[r²SCAN] indium zinc oxide (amorphous, 5 In per 1 Zn), O atom (bonded to 4 In; 2.86 Å from the defect) at interstitial H (charge -1; as a hydroxyl; nearest metals Zn at 2.4 Å, In at 2.6 Å, In at 2.6 Å, In at 2.7 Å and In at 2.9 Å) (remark: such values missed their lab check; a learned potential made the glass; metals trap two of the electrons, and in HSE06 such forms are almost never as stable as charge +1; includes a lasting rearrangement of the glass): quadrupole coupling C_Q of ¹⁷O = -2.45 MHz, field-gradient asymmetry η = 0.28
[HSE06 on r2SCAN geometries] gallium zinc oxide (amorphous, 1 Ga per 1 Zn), Ga atom (bonded to 4 O at 1.84 to 1.89 Å), defect-free, melt-quenched sample 3 (remark: such values missed their lab check; a learned potential made the glass): quadrupole coupling C_Q of ⁷¹Ga = 11.1 MHz